DFT results

| Compound | System | Method | Remark | Aluminum-27 A-tensor principal value closest to zero [MHz] | Aluminum-27 A-tensor principal value ranked second by magnitude [MHz] | Largest-magnitude principal value of the ²⁷Al hyperfine tensor [MHz] |
|---|---|---|---|---|---|---|
| 2H-AlN | Al vacancy complexed with Ga at the Al position, charge 0, spin 3/2, about Cs symmetry, nucleus: Al with 4 N at 1.86 to 1.89 Å, 1.86 Å from the atom with the most spin, mean of 2 alike, the lower in isotropic coupling's size of 2 such | HSE06 | the isotropic part lacks core polarization | -7.23 | -8.35 | -8.45 |
| α-Al$_2$O$_3$ | Cu interstitial defect complexed with Ga at the Al position, charge 0, spin 1/2, about C3 symmetry, nucleus: Al with 6 O at 1.84 to 1.99 Å, 3.35 Å from the atom with the most spin, mean of 3 alike | HSE06 | this charge is never the stable one; the isotropic part lacks core polarization | 3.71 | 4.06 | 4.88 |